First-principles data

Q: What does r²SCAN+rVV10 give for 6H-CdI2 (P-3m1)?
A: The mean Bader charge (Cd) is 0.90 e and the mean Bader charge (I) is -0.45 e.

Task: estimate the r²SCAN+rVV10 result for C24H20Br2N2O4 (P-1).
Answer: mean Bader charge (C) 0.16 e, mean Bader charge (H) 0.06 e, mean Bader charge (O) -0.95 e, mean Bader charge (N) -0.61 e and mean Bader charge (Br) -0.10 e

Task: estimate the r²SCAN+U result for NpSnCl6 (R-3).
Answer: mean Bader charge (Np) 2.36 e, mean Bader charge (Sn) 1.42 e and mean Bader charge (Cl) -0.63 e

Q: What does r²SCAN+rVV10 give for Ba2CaAl2As4 (C2/m)?
A: The mean Bader charge (Ba) is 1.33 e, the mean Bader charge (Ca) is 1.42 e, the mean Bader charge (Al) is 1.97 e and the mean Bader charge (As) is -2.01 e.